Computed values

Q: What does DFT-PBEsol give for Na substituting for Zr in Hf3Zr3FeBi2 in P31m (1 in 9)?
A: The density of states within about 0.4 eV of the Fermi level is 0.844 states/eV per atom.

Task: estimate the DFT-r2SCAN result for orthorhombic AgCa6Ga5 in Cmmm, no. 65.
Answer: density of states within about 0.4 eV of the Fermi level 0.469 states/eV per atom

Q: What does SCAN give for Ge4Si5C3 in P3m1?
A: The density of states within about 0.4 eV of the Fermi level is 0.147 states/eV per atom.

Task: estimate the HSE03 result for the (0001) facet of rhombohedral Al4Co3 in R-3m, no. 166 (film thickness 12.8 Å).
Answer: density of states within about 0.2 eV of the Fermi level 0.560 states/eV per atom

Task: estimate the DFT (LDA) result for the (001) facet of tetragonal As2Pd4Sc in P4_2/mnm, no. 136 (film thickness 4.0 Å).
Answer: work function 4.91 eV

Task: estimate the DFT-PBEsol result for a neutral missing titanium atom (site 2 of 3) in trigonal S3Ti2 in P-31c, no. 163 (40-atom simulation cell).
Answer: density of states within about 0.4 eV of the Fermi level 0.572 states/eV per atom

Q: What does rev-vdW-DF2 give for trigonal GeNi2Zn2 in P-3m1, no. 164 (remark: doubtful: it includes the strain energy of another functional's geometry)?
A: The formation energy is -0.23 eV/atom.

Task: estimate the r²SCAN+D3(BJ) result for phosphorus at the sulfur position (site 2 of 4) in trigonal Hf4S4SeTe3 in P3m1, no. 156 (sublattice concentration 1/12).
Answer: lattice constant a 3.754 Å, lattice constant c 24.90 Å, mean distance from the doped site to its 3 nearest neighbours 2.540 Å and change in volume per atom -1.155 %

Q: What does rVV10 give for an isolated sheet of rhombohedral ClErH in R-3m, no. 166 (1-layer-thick film)?
A: The formation energy is -1.59 eV/atom.

Task: estimate the mBEEF result for the (100) facet of orthorhombic Co3Ni in Pmmn, no. 59 (film thickness 4.0 Å).
Answer: work function 4.99 eV

Q: What does DFT-HSE06 give for antimony at the mercury position (site 2 of 2) in orthorhombic BrCuHgSe in Pmma, no. 51 (sublattice concentration 1/8) (remark: doubtful: it includes the strain energy of another functional's geometry)?
A: The substitution energy is 2.08 eV.

Task: estimate the DFT-HSE06 result for a neutral Ga-on-In antisite (site 4 of 4) in In4Ga3P6As in Cm (42-atom cell, from the pure elements) (remark: doubtful: it includes the strain energy of another functional's geometry).
Answer: formation energy -0.46 eV

Task: estimate the DFT (LDA) result for a (110) film of MgNi2Ga (about 8 Å thick, with Al for the outermost Ga).
Answer: work function 4.15 eV

Task: estimate the PBEsol+D3 result for a slab cut parallel to the (001) plane of AgCl2Cs (thickness ≈ 11 Å).
Answer: ionization potential 5.27 eV

Q: What does HSEsol give for tetragonal CCeMo2Si2 in P4/mmm, no. 123?
A: The density of states within about 0.4 eV of the Fermi level is 0.522 states/eV per atom.

Task: estimate the r²SCAN-L result for tetragonal Al3C4Y5 in P4/mbm, no. 127.
Answer: density of states within about 0.4 eV of the Fermi level 0.292 states/eV per atom